Computed values

Task: estimate the r2SCAN+rVV10 result for CdTl2LiBr5 (#36).
Answer: energy above the hull (EAH) 18 meV atom⁻¹, cohesive energy 2.83 eV per atom, D_calc 5.80 g/cm³ and formation energy with SOC -1.114 eV per atom

Task: estimate the r2SCAN result for Hf2MgScN (#123).
Answer: Mg NQCC (absolute value) 0.421 MHz, highest zero-field quadrupole resonance frequency of the Mg nuclei 0.126 MHz, EFG tensor eigenvalue V_zz for Hf -38.8 ×10²¹ V/m², asymmetry parameter of the electric field gradient at Hf 0.34, Hf NQCC (absolute value) 3158 MHz and highest zero-field quadrupole resonance frequency of the Hf nuclei 669 MHz